Simulation summary

According to PBEsol, harmonic, monoclinic HfB2O5 [P21/c, no. 14] has a PBEsol frequency of the lowest zone-center optical mode (imaginary given as negative) of 113 cm-1, a PBEsol wavenumber of the highest mode at q = 0 with no LO-TO correction of 1140 cm-1, a PBEsol-calculated frequency of the lowest-lying cell-doubling phonon (negative for an unstable mode) of 74 cm-1, a most negative imaginary-mode wavenumber calculated with the PBEsol functional (0 if none) of 0 cm-1, a highest phonon frequency calculated with PBEsol of 1293 cm-1 and a mean vibrational frequency calculated with the PBEsol functional of 591 cm-1.

At the PBEsol, harmonic level, orthorhombic Ni2CaO4 [Pnma, no. 62] shows a PBEsol frequency of the lowest zone-center optical mode (imaginary given as negative) of 104 cm-1, a PBEsol wavenumber of the highest mode at q = 0 with no LO-TO correction of 576 cm-1, a PBEsol-calculated frequency of the lowest-lying cell-doubling phonon (negative for an unstable mode) of 60 cm-1, a most negative imaginary-mode wavenumber calculated with the PBEsol functional (0 if none) of 0 cm-1, a highest phonon frequency calculated with PBEsol of 576 cm-1 and a mean vibrational frequency calculated with the PBEsol functional of 340 cm-1.